When tantalum on the antimony site (TaSb) in orthorhombic antimony(III) selenide (substitutional on Wyckoff letter c (multiplicity 4), selenium coordination number 5, mean neighbour distance 2.84 Å) is calculated with DD-RSH-CAM (remark: this charge state isn't settled), the closest tantalum–selenium distance, charge state +2 is 2.34 Å, the off-center displacement of Ta (charge state +2) is 0.63 Å, the closest tantalum–selenium distance, charge state +1 is 2.56 Å, the off-center displacement of Ta (charge state +1) is 0.30 Å, the closest tantalum–selenium distance, charge state -2 is 2.35 Å and the off-center displacement of Ta (charge state -2) is 0.69 Å.